HSE06 predicts that the C–Au complex (Cᵢ–Au_Si) in elemental silicon (Si) (charge 0, spin 3/2, about Cs symmetry, nucleus: Au with 5 Si at 2.48 to 2.64 Å, part of the defect, 3.57 Å from the atom with the most spin) (remark: transition-metal guests' couplings missed their lab check; a state with opposed spins is lower; the ground state is unsure; the orbital term is left out, and may be large) has a ¹⁹⁷Au hyperfine A-tensor eigenvalue closest to zero of -6.95 MHz, a ¹⁹⁷Au principal hyperfine coupling constant of intermediate magnitude of -9.10 MHz, an A(¹⁹⁷Au) principal value (largest in magnitude) of -25.6 MHz and a core-polarization part of the isotropic ¹⁹⁷Au hyperfine coupling of -1.34 MHz.